Formula	Symmetry	Functional	Energy of formation [eV per atom]	observed
Cd3PI3	Pmm2	r²SCAN+rVV10	-0.50	-
Li₂ThI₆	No. 162	r²SCAN+rVV10	-1.36	-
MoO3·H2O	Ama2	r²SCAN+rVV10	-1.63	H2MoO4 (white, P-1): formation enthalpy = -250 kcal/mol (298 K)
(AsBr₃)(BrCl)₃	No. 146	rev-vdW-DF2	-0.21	-
Nb₃Co₂B₆	No. 12	r2SCAN	-0.65	-
PdHg2	P4/mmm	r2SCAN	-0.18	-
Ti₂Ta₅In	No. 123	PBEsol	-0.08	-
SrPd₃H	No. 221	r2SCAN	-0.40	-
Th₂N₂ClF	No. 99	r²SCAN+rVV10	-2.72	-
CsCaBr3	P63/mmc	r²SCAN+rVV10	-2.23	-
Cs₂K₄HgS₃	No. 160	r²SCAN+rVV10	-1.07	-
MgMoF₆	No. 148	r²SCAN+U	-3.17	-